Relaxed structures from a DFT study of interstitial C at the coincidence interface of B20 CoSi(001) with N-terminated TiN(111)

They can include metastable forms and reference structures, such as a clean host or a free molecule. Learned potentials proposed many of the starting structures, and made any amorphous part.

A slab (CCo72N60Si72Ti45, net moment 2.2 μB), relaxed in r2SCAN with the first 54 atoms held:
250
Lattice="8.7644 0 0 -4.3822 13.1466 0 0 0 33.54" pbc="T T F"
Ti 0.09 1.75 12.358
Ti 4.493 4.379 12.439
Ti 5.977 6.956 12.363
Ti 0.124 12.297 12.391
Ti 3.074 1.722 12.526
Ti 6.015 1.684 12.485
Ti -1.369 4.309 12.524
Ti 1.597 4.384 12.499
Ti 3.064 6.923 12.493
Ti 0.034 7.047 12.517
Ti 1.582 9.596 12.526
Ti 4.477 9.56 12.533
Ti -2.784 12.291 12.535
Ti -1.312 9.662 12.608
Ti 3.059 12.15 12.653
N 1.532 2.603 13.435
N 5.948 5.239 13.408
N 1.576 13.132 13.424
N 3.077 0.031 13.474
N 4.574 2.638 13.506
N 7.462 2.602 13.509
N 3.011 5.203 13.504
N 0.084 5.272 13.478
N 4.559 7.703 13.53
N 0.142 0.105 13.58
N -1.406 7.953 13.558
N 3.033 10.432 13.644
N 0.186 10.664 13.57
N 1.567 7.877 13.677
N -2.846 10.471 13.704
Co 2.188 0.262 15.104
Si 5.294 2.733 15.118
Si 1.304 2.799 15.143
Si 5.327 7.133 15.095
Co -2.133 9.058 15.113
Co 2.132 9.245 15.105
Si 0.887 11.247 15.142
Co 6.234 0.248 15.21
Si -0.209 4.94 15.222
Co 2.172 4.979 15.244
Co 6.237 5.01 15.233
Si 1.281 7.085 15.272
Si -3.098 11.272 15.275
Si 8.546 0.301 15.36
Co 7.627 2.656 15.5
Co 3.392 11.308 16.004
Si 4.17 0.264 16.083
Si 4.188 4.735 16.123
Si -0.113 9.065 16.114
Si 4.215 9.076 16.132
Co -0.956 6.961 16.166
Co 3.294 2.582 16.253
Co 3.347 6.999 16.317
Co -1.056 11.274 16.318
C 4.497 2.629 5.06
N 4.5 2.632 6.255
N 0.12 0.025 6.533
N 3.056 0.015 6.548
N 5.947 0.015 6.544
N 1.606 2.671 6.527
N 7.397 2.671 6.521
N 0.122 5.302 6.507
N 3.035 5.265 6.542
N 5.966 5.268 6.532
N -1.341 7.926 6.525
N 1.584 7.921 6.534
N 4.499 7.91 6.535
N -2.81 10.536 6.539
N 0.121 10.536 6.535
N 3.049 10.532 6.541
Ti 1.576 0.941 7.293
Ti 7.426 0.941 7.288
Ti 0.119 3.589 7.27
Ti -1.33 6.222 7.294
Ti 1.569 6.219 7.309
Ti 4.501 6.203 7.304
Ti -2.809 8.818 7.315
Ti 0.122 8.821 7.312
Ti 3.045 8.82 7.326
Ti -1.35 11.414 7.314
Ti 1.591 11.418 7.316
Ti 4.501 11.45 7.324
Ti 4.501 0.758 7.432
Ti 2.941 3.641 7.417
Ti 6.059 3.643 7.403
N 0.12 1.731 8.813
N 3.056 1.756 8.79
N 5.95 1.751 8.787
N -1.343 4.368 8.765
N 1.583 4.368 8.778
N 4.5 4.35 8.779
N 0.118 7.013 8.819
N 3.036 7.005 8.831
N 5.967 7.01 8.814
N -1.34 9.645 8.84
N 4.503 9.635 8.846
N 3.048 12.248 8.836
N -2.805 12.251 8.847
N 0.123 12.272 8.796
N 1.579 9.638 8.851
Ti 4.506 2.624 9.938
Ti 7.427 2.616 9.934
Ti 5.955 5.296 9.946
Ti 3.007 0.003 9.97
Ti 1.579 2.584 9.959
Ti 0.117 5.246 9.969
Ti 3.047 5.279 9.959
Ti -1.331 7.918 9.955
Ti 1.58 7.892 10.005
Ti 4.485 7.899 9.989
Ti -2.808 10.492 10.021
Ti 0.123 10.546 9.968
Ti 3.053 10.489 10.02
Ti -4.267 13.107 9.979
Ti 1.627 13.143 9.973
N 0.107 3.511 11.147
N 5.973 3.49 11.144
N 1.589 0.858 11.2
N 4.506 0.892 11.17
N 7.427 0.856 11.165
N 3.035 3.492 11.172
N -1.322 6.146 11.159
N 1.558 6.134 11.201
N 4.488 6.11 11.172
N -2.796 8.779 11.221
N 0.11 8.78 11.239
N -1.35 11.387 11.217
N 1.607 11.379 11.209
N 3.034 8.73 11.255
N 4.499 11.365 11.271
Co 1.008 1.595 17.077
Co 5.559 1.697 17.279
Si 6.506 3.892 17.303
Si 1.96 3.914 17.408
Co 1.144 6.014 17.409
Si -2.33 8.254 17.446
Co -3.235 10.38 17.394
Co 1.186 10.422 17.412
Si 2.046 12.642 17.381
Si -2.401 12.691 17.404
Co 5.551 6.049 17.46
Si 2.024 8.309 17.489
Si 7.749 1.697 18.06
Si -0.957 6.026 18.232
Si 3.408 1.667 18.256
Co 4.329 3.821 18.327
Si 3.412 6.059 18.331
Si -0.955 10.438 18.341
Si 3.385 10.484 18.254
Co -0.092 12.608 18.332
Co 4.275 12.584 18.307
Co -0.115 3.782 18.351
Co -0.087 8.191 18.352
Co 4.299 8.22 18.369
Co 6.48 0.381 19.541
Co 2.06 0.377 19.566
Si 1.199 2.481 19.608
Si 5.617 2.483 19.591
Co 2.076 4.725 19.586
Co 6.479 4.724 19.555
Co -2.299 9.125 19.611
Co 2.082 9.141 19.622
Si -3.173 11.277 19.647
Si 1.22 11.288 19.648
Si 1.216 6.874 19.664
Si 5.61 6.881 19.668
Si 8.596 0.329 20.43
Si 4.223 0.323 20.45
Co 3.343 2.546 20.479
Co 7.721 2.56 20.487
Si -0.153 4.688 20.462
Si 4.228 4.682 20.465
Co -1.026 6.92 20.52
Co 3.353 6.929 20.529
Si -0.157 9.072 20.487
Si 4.221 9.088 20.483
Co -1.028 11.326 20.523
Co 3.353 11.329 20.509
Co 1.157 1.634 21.776
Co 5.55 1.634 21.764
Si 2.032 3.865 21.833
Si 6.42 3.866 21.84
Co 1.162 6.01 21.799
Co 5.546 6.003 21.789
Si -2.345 8.256 21.848
Co -3.222 10.404 21.793
Co 1.159 10.408 21.793
Si -2.354 12.646 21.832
Si 2.038 12.651 21.826
Si 2.035 8.258 21.85
Si 3.406 1.684 22.636
Si 7.787 1.683 22.639
Co -0.108 3.823 22.706
Co 4.274 3.822 22.699
Si -0.975 6.061 22.656
Si 3.408 6.061 22.658
Co -0.107 8.21 22.715
Co 4.275 8.211 22.713
Si -0.978 10.453 22.658
Si 3.404 10.455 22.653
Co -0.106 12.598 22.698
Co 4.274 12.599 22.698
Co 2.094 0.376 23.975
Co 6.476 0.375 23.977
Si 1.203 2.51 24.048
Si 5.586 2.508 24.045
Co 2.094 4.75 23.981
Co 6.476 4.752 23.982
Co -2.288 9.138 23.987
Co 2.094 9.141 23.985
Si 1.205 6.892 24.056
Si 5.587 6.892 24.055
Si -3.18 11.28 24.052
Si 1.203 11.282 24.052
Si 4.219 0.31 24.861
Si 8.601 0.31 24.861
Co 3.339 2.535 24.869
Co 7.719 2.536 24.871
Si -0.162 4.689 24.866
Si 4.221 4.688 24.865
Co -1.044 6.917 24.879
Co 3.339 6.917 24.878
Si -0.163 9.074 24.871
Si 4.219 9.074 24.869
Co -1.044 11.304 24.875
Co 3.339 11.303 24.875
Co 1.198 1.604 26.149
Co 5.58 1.605 26.149
Co 1.198 5.985 26.155
Co 5.58 5.985 26.155
Co -3.185 10.371 26.154
Co 1.197 10.371 26.154
Si 2.07 3.838 26.415
Si 6.452 3.838 26.415
Si -2.314 8.223 26.417
Si 2.068 8.223 26.418
Si -2.313 12.606 26.416
Si 2.069 12.607 26.414
Si 3.438 1.607 27.033
Si 7.82 1.607 27.034
Co -0.124 3.778 26.99
Co 4.258 3.778 26.989
Si -0.944 5.986 27.04
Si 3.438 5.986 27.038
Co -0.126 8.162 26.994
Co 4.257 8.162 26.993
Si -0.945 10.373 27.039
Si 3.437 10.372 27.038
Co -0.125 12.547 26.988
Co 4.257 12.547 26.989

A slab (CCo72N60Si72Ti45, net moment 1.3 μB), relaxed in r2SCAN with the first 54 atoms held:
250
Lattice="8.7644 0 0 -4.3822 13.1466 0 0 0 33.54" pbc="T T F"
Ti 0.09 1.75 12.358
Ti 4.493 4.379 12.439
Ti 5.977 6.956 12.363
Ti 0.124 12.297 12.391
Ti 3.074 1.722 12.526
Ti 6.015 1.684 12.485
Ti -1.369 4.309 12.524
Ti 1.597 4.384 12.499
Ti 3.064 6.923 12.493
Ti 0.034 7.047 12.517
Ti 1.582 9.596 12.526
Ti 4.477 9.56 12.533
Ti -2.784 12.291 12.535
Ti -1.312 9.662 12.608
Ti 3.059 12.15 12.653
N 1.532 2.603 13.435
N 5.948 5.239 13.408
N 1.576 13.132 13.424
N 3.077 0.031 13.474
N 4.574 2.638 13.506
N 7.462 2.602 13.509
N 3.011 5.203 13.504
N 0.084 5.272 13.478
N 4.559 7.703 13.53
N 0.142 0.105 13.58
N -1.406 7.953 13.558
N 3.033 10.432 13.644
N 0.186 10.664 13.57
N 1.567 7.877 13.677
N -2.846 10.471 13.704
Co 2.188 0.262 15.104
Si 5.294 2.733 15.118
Si 1.304 2.799 15.143
Si 5.327 7.133 15.095
Co -2.133 9.058 15.113
Co 2.132 9.245 15.105
Si 0.887 11.247 15.142
Co 6.234 0.248 15.21
Si -0.209 4.94 15.222
Co 2.172 4.979 15.244
Co 6.237 5.01 15.233
Si 1.281 7.085 15.272
Si -3.098 11.272 15.275
Si 8.546 0.301 15.36
Co 7.627 2.656 15.5
Co 3.392 11.308 16.004
Si 4.17 0.264 16.083
Si 4.188 4.735 16.123
Si -0.113 9.065 16.114
Si 4.215 9.076 16.132
Co -0.956 6.961 16.166
Co 3.294 2.582 16.253
Co 3.347 6.999 16.317
Co -1.056 11.274 16.318
N 0.122 0.02 6.531
N 3.042 0.025 6.529
N 5.965 0.024 6.524
N 1.582 2.66 6.505
N 4.502 2.66 6.503
N 7.425 2.66 6.5
N 0.123 5.303 6.514
N 3.039 5.303 6.512
N 5.963 5.305 6.504
N -1.339 7.934 6.53
N 1.583 7.929 6.54
N 4.499 7.933 6.536
N -2.802 10.549 6.549
N 0.122 10.548 6.544
N 3.043 10.545 6.552
Ti 1.579 0.945 7.275
Ti 4.505 0.943 7.272
Ti 7.427 0.945 7.272
Ti 0.122 3.58 7.26
Ti 3.042 3.581 7.263
Ti 5.963 3.581 7.252
Ti -1.34 6.211 7.279
Ti 1.58 6.209 7.294
Ti 4.503 6.207 7.279
Ti -2.804 8.828 7.311
Ti 0.122 8.829 7.309
Ti 3.042 8.831 7.323
Ti -1.34 11.455 7.306
Ti 1.583 11.458 7.309
Ti 4.502 11.453 7.323
N 0.121 1.744 8.816
N 3.042 1.744 8.821
N 5.964 1.741 8.815
N -1.342 4.372 8.801
N 1.583 4.37 8.813
N 4.5 4.379 8.803
N 0.119 7.014 8.837
N 3.034 7.011 8.838
N 5.969 7.016 8.82
N 0.123 12.251 8.842
N 3.046 12.251 8.844
N -1.337 9.64 8.859
N 1.577 9.632 8.87
N 4.504 9.639 8.858
N -2.802 12.255 8.855
Ti 3.028 -0.001 9.934
Ti 1.578 2.636 9.912
Ti 4.504 2.636 9.935
Ti 7.42 2.665 9.882
Ti 3.038 5.275 9.928
Ti 5.96 5.293 9.919
Ti 1.61 13.14 9.945
Ti 0.119 5.291 9.973
Ti -1.337 7.916 9.954
Ti 1.584 7.895 10.007
Ti 4.485 7.901 9.986
Ti -2.807 10.495 10.019
Ti 0.126 10.52 9.97
Ti 3.053 10.496 10.022
Ti -4.267 13.119 9.984
N 0.106 3.502 11.142
N 5.969 3.494 11.14
N 1.592 0.863 11.187
N 4.505 0.898 11.166
N 7.428 0.864 11.156
N 3.038 3.496 11.169
N -1.326 6.144 11.161
N 1.559 6.131 11.203
N 4.488 6.108 11.163
N -2.799 8.778 11.224
N 0.11 8.78 11.246
N -1.351 11.396 11.216
N 1.608 11.383 11.21
N 3.036 8.729 11.258
N 4.5 11.371 11.272
Co 1.01 1.595 17.077
Co 5.558 1.698 17.279
Si 6.506 3.893 17.304
Si 1.96 3.914 17.409
Co 1.144 6.014 17.41
Si -2.329 8.252 17.447
Co -3.234 10.379 17.393
Co 1.187 10.421 17.411
Si 2.045 12.642 17.38
Si -2.401 12.691 17.403
Co 5.551 6.048 17.461
Si 2.024 8.307 17.49
Si 7.749 1.697 18.058
Si -0.957 6.026 18.234
Si 3.407 1.667 18.255
Co 4.328 3.823 18.328
Si 3.412 6.058 18.332
Si -0.956 10.435 18.34
Si 3.386 10.483 18.253
Co -0.092 12.607 18.33
Co 4.274 12.584 18.304
Co -0.116 3.784 18.352
Co -0.087 8.189 18.353
Co 4.3 8.217 18.369
Co 6.479 0.382 19.538
Co 2.057 0.378 19.562
Si 1.197 2.482 19.607
Si 5.617 2.486 19.589
Co 2.075 4.726 19.589
Co 6.478 4.725 19.559
Co -2.298 9.12 19.614
Co 2.084 9.138 19.622
Si -3.174 11.274 19.643
Si 1.219 11.286 19.644
Si 1.216 6.873 19.668
Si 5.611 6.879 19.672
Si 4.22 0.324 20.444
Si 8.595 0.33 20.425
Co 3.341 2.549 20.476
Co 7.719 2.563 20.488
Si -0.154 4.689 20.466
Si 4.229 4.683 20.468
Co -1.024 6.917 20.526
Co 3.355 6.925 20.532
Si -0.157 9.068 20.486
Si 4.223 9.082 20.485
Co -1.029 11.324 20.518
Co 3.354 11.326 20.505
Co 1.156 1.638 21.774
Co 5.547 1.634 21.758
Si 2.03 3.868 21.837
Si 6.419 3.869 21.846
Co 1.161 6.011 21.808
Co 5.551 6.002 21.796
Si 2.04 8.256 21.85
Co -3.218 10.398 21.79
Co 1.161 10.406 21.786
Si -2.358 12.646 21.822
Si 2.036 12.649 21.815
Si -2.344 8.249 21.855
Si 3.397 1.684 22.627
Si 7.787 1.681 22.629
Si -0.979 10.45 22.649
Si 3.409 10.45 22.644
Co -0.11 3.828 22.713
Co 4.269 3.821 22.708
Si -0.978 6.063 22.676
Si 3.414 6.057 22.663
Co -0.103 8.209 22.717
Co 4.284 8.198 22.722
Co -0.111 12.6 22.684
Co 4.275 12.596 22.688
Co 2.082 0.378 23.967
Co 6.477 0.368 23.96
Si 1.199 2.515 24.044
Si 5.574 2.483 24.017
Co 6.469 4.744 24.004
Co 2.091 4.757 23.991
Co -2.281 9.133 23.994
Co 2.107 9.144 23.98
Si -3.179 11.278 24.04
Si 1.209 11.287 24.033
Si 1.22 6.904 24.056
Si 5.601 6.883 24.096
Si 4.201 0.303 24.837
Si 8.6 0.301 24.85
Co 3.32 2.535 24.871
Co 7.718 2.525 24.861
Si -0.17 4.705 24.885
Si 4.216 4.686 24.882
Co -1.034 6.939 24.922
Co 3.369 6.904 24.891
Si -0.152 9.099 24.851
Si 4.233 9.075 24.865
Co -1.045 11.314 24.854
Co 3.343 11.301 24.861
Co 5.546 1.565 26.135
Co -3.179 10.382 26.146
Co 1.213 10.393 26.135
Co 1.172 1.616 26.15
Co 1.21 6.017 26.15
Si 6.341 3.647 26.323
Co 5.613 5.893 26.262
Si 2.009 3.848 26.416
Si 2.117 8.262 26.41
Si -2.318 12.613 26.408
Si 2.071 12.592 26.413
Si -2.27 8.272 26.463
Si 3.401 1.587 27.028
Si 7.793 1.551 27.026
Co -0.202 3.775 27.02
Co 4.179 3.772 27.006
Co 4.292 8.163 26.986
Co -0.055 8.308 27.002
Si -0.948 10.427 27.025
Si 3.449 10.373 27.028
Co 4.259 12.536 26.976
Co -0.128 12.559 26.972
Si 3.397 6.003 27.06
Si -0.733 6.263 27.229
C 6.915 4.907 27.49

A slab (CCo72N60Si72Ti45, net moment 2 μB), relaxed in r2SCAN with the first 54 atoms held:
250
Lattice="8.7644 0 0 -4.3822 13.1466 0 0 0 33.54" pbc="T T F"
Ti 0.09 1.75 12.358
Ti 4.493 4.379 12.439
Ti 5.977 6.956 12.363
Ti 0.124 12.297 12.391
Ti 3.074 1.722 12.526
Ti 6.015 1.684 12.485
Ti -1.369 4.309 12.524
Ti 1.597 4.384 12.499
Ti 3.064 6.923 12.493
Ti 0.034 7.047 12.517
Ti 1.582 9.596 12.526
Ti 4.477 9.56 12.533
Ti -2.784 12.291 12.535
Ti -1.312 9.662 12.608
Ti 3.059 12.15 12.653
N 1.532 2.603 13.435
N 5.948 5.239 13.408
N 1.576 13.132 13.424
N 3.077 0.031 13.474
N 4.574 2.638 13.506
N 7.462 2.602 13.509
N 3.011 5.203 13.504
N 0.084 5.272 13.478
N 4.559 7.703 13.53
N 0.142 0.105 13.58
N -1.406 7.953 13.558
N 3.033 10.432 13.644
N 0.186 10.664 13.57
N 1.567 7.877 13.677
N -2.846 10.471 13.704
Co 2.188 0.262 15.104
Si 5.294 2.733 15.118
Si 1.304 2.799 15.143
Si 5.327 7.133 15.095
Co -2.133 9.058 15.113
Co 2.132 9.245 15.105
Si 0.887 11.247 15.142
Co 6.234 0.248 15.21
Si -0.209 4.94 15.222
Co 2.172 4.979 15.244
Co 6.237 5.01 15.233
Si 1.281 7.085 15.272
Si -3.098 11.272 15.275
Si 8.546 0.301 15.36
Co 7.627 2.656 15.5
Co 3.392 11.308 16.004
Si 4.17 0.264 16.083
Si 4.188 4.735 16.123
Si -0.113 9.065 16.114
Si 4.215 9.076 16.132
Co -0.956 6.961 16.166
Co 3.294 2.582 16.253
Co 3.347 6.999 16.317
Co -1.056 11.274 16.318
C 0.124 12.293 6.235
N 0.123 10.91 6.412
N -1.063 12.977 6.43
N 1.311 12.976 6.435
N 0.121 0.007 6.497
N 1.592 2.595 6.487
N 7.413 2.595 6.481
N 4.501 2.655 6.537
N 0.121 5.269 6.507
N 3.027 5.296 6.5
N 5.973 5.298 6.492
N 1.554 7.946 6.508
N 4.499 7.912 6.518
N -1.313 7.95 6.502
N -2.788 10.528 6.592
N 3.027 10.523 6.597
Ti 0.118 8.847 7.246
Ti 1.585 0.921 7.273
Ti 7.416 0.92 7.264
Ti 0.121 3.535 7.26
Ti 3.023 3.606 7.287
Ti 5.979 3.606 7.276
Ti -1.325 6.205 7.28
Ti 1.562 6.204 7.292
Ti 4.501 6.188 7.288
Ti -2.819 8.78 7.339
Ti 3.051 8.78 7.346
Ti 4.501 11.44 7.337
Ti 4.502 1.111 7.507
Ti -1.472 11.328 7.608
Ti 1.712 11.326 7.617
N 0.12 1.711 8.713
N 3.029 1.715 8.772
N 5.978 1.712 8.768
N -1.345 4.356 8.762
N 1.584 4.355 8.774
N 4.499 4.385 8.778
N 0.12 7.025 8.78
N 3.029 7.018 8.801
N 5.971 7.022 8.786
N -1.318 9.645 8.804
N 1.561 9.639 8.818
N -2.81 12.265 8.81
N 3.056 12.259 8.804
N 4.503 9.618 8.857
N 0.125 12.23 8.934
Ti 1.586 2.61 9.906
Ti 7.416 2.636 9.878
Ti 3.034 5.267 9.934
Ti 5.964 5.288 9.924
Ti -1.337 7.939 9.95
Ti 4.503 2.647 9.971
Ti 0.115 5.277 9.966
Ti 1.58 7.912 9.989
Ti 4.483 7.892 9.986
Ti -4.265 13.079 9.986
Ti -1.338 13.136 10.004
Ti 1.594 13.128 10.012
Ti -2.819 10.477 10.059
Ti 0.118 10.528 10.051
Ti 3.07 10.475 10.06
N 0.105 3.509 11.127
N 5.979 3.5 11.14
N -1.322 6.14 11.149
N 1.587 0.867 11.187
N 4.506 0.906 11.181
N 7.433 0.872 11.152
N 3.027 3.501 11.17
N 1.556 6.131 11.188
N 4.487 6.108 11.157
N -2.8 8.762 11.232
N 0.11 8.772 11.247
N -1.364 11.383 11.24
N 1.621 11.374 11.234
N 3.036 8.717 11.263
N 4.5 11.367 11.297
Co 1.008 1.595 17.076
Co 5.559 1.698 17.278
Si 6.506 3.893 17.301
Si 1.959 3.914 17.407
Co 1.143 6.014 17.409
Si -2.33 8.254 17.446
Co -3.235 10.38 17.393
Co 1.186 10.422 17.412
Si 2.046 12.642 17.382
Si -2.401 12.692 17.405
Co 5.55 6.05 17.459
Si 2.024 8.308 17.489
Si 7.748 1.697 18.059
Si -0.957 6.026 18.232
Si 3.408 1.667 18.256
Co 4.329 3.821 18.327
Si 3.412 6.059 18.331
Si -0.955 10.438 18.341
Si 3.385 10.484 18.255
Co -0.092 12.608 18.332
Co 4.275 12.584 18.307
Co -0.115 3.782 18.351
Co -0.088 8.191 18.352
Co 4.299 8.22 18.368
Co 6.48 0.381 19.541
Co 2.06 0.377 19.566
Si 1.199 2.481 19.608
Si 5.617 2.484 19.591
Co 2.076 4.725 19.585
Co 6.479 4.724 19.555
Co -2.299 9.125 19.611
Co 2.082 9.141 19.622
Si -3.173 11.277 19.647
Si 1.219 11.288 19.648
Si 1.216 6.874 19.664
Si 5.61 6.881 19.668
Si 8.596 0.33 20.43
Si 4.223 0.323 20.45
Co 3.343 2.546 20.479
Co 7.721 2.561 20.487
Si -0.153 4.688 20.462
Si 4.228 4.682 20.464
Co -1.026 6.921 20.52
Co 3.353 6.93 20.528
Si -0.157 9.072 20.487
Si 4.22 9.088 20.483
Co -1.028 11.326 20.523
Co 3.353 11.329 20.509
Co 1.157 1.635 21.776
Co 5.55 1.634 21.764
Si 2.032 3.865 21.833
Si 6.42 3.867 21.84
Co 1.162 6.01 21.799
Co 5.546 6.003 21.789
Si -2.345 8.256 21.848
Co -3.222 10.404 21.793
Co 1.159 10.409 21.793
Si -2.354 12.647 21.831
Si 2.038 12.652 21.826
Si 2.035 8.259 21.85
Si 3.406 1.684 22.636
Si 7.787 1.684 22.639
Co -0.108 3.823 22.705
Co 4.274 3.822 22.699
Si -0.975 6.061 22.656
Si 3.408 6.061 22.657
Co -0.107 8.21 22.715
Co 4.275 8.211 22.712
Si -0.978 10.453 22.658
Si 3.404 10.455 22.653
Co -0.106 12.598 22.698
Co 4.274 12.599 22.698
Co 2.094 0.376 23.975
Co 6.476 0.375 23.977
Si 1.203 2.51 24.047
Si 5.586 2.509 24.044
Co 2.094 4.751 23.98
Co 6.476 4.752 23.982
Co -2.288 9.138 23.987
Co 2.093 9.142 23.985
Si 1.205 6.892 24.056
Si 5.587 6.893 24.055
Si -3.18 11.28 24.051
Si 1.203 11.283 24.052
Si 4.219 0.31 24.861
Si 8.6 0.31 24.861
Co 3.339 2.536 24.869
Co 7.719 2.536 24.871
Si -0.162 4.689 24.866
Si 4.221 4.688 24.864
Co -1.044 6.917 24.878
Co 3.339 6.918 24.878
Si -0.163 9.074 24.871
Si 4.219 9.074 24.869
Co -1.044 11.305 24.875
Co 3.339 11.304 24.875
Co 1.198 1.605 26.149
Co 5.58 1.605 26.148
Co 1.198 5.985 26.155
Co 5.58 5.985 26.155
Co -3.185 10.372 26.154
Co 1.197 10.372 26.154
Si 2.07 3.838 26.415
Si 6.452 3.839 26.415
Si -2.314 8.224 26.417
Si 2.068 8.223 26.418
Si -2.313 12.607 26.416
Si 2.069 12.608 26.414
Si 3.438 1.607 27.033
Si 7.82 1.607 27.034
Co -0.124 3.779 26.99
Co 4.258 3.779 26.989
Si -0.944 5.987 27.039
Si 3.438 5.987 27.038
Co -0.126 8.163 26.993
Co 4.257 8.162 26.992
Si -0.945 10.373 27.038
Si 3.437 10.373 27.038
Co -0.125 12.547 26.988
Co 4.257 12.547 26.989
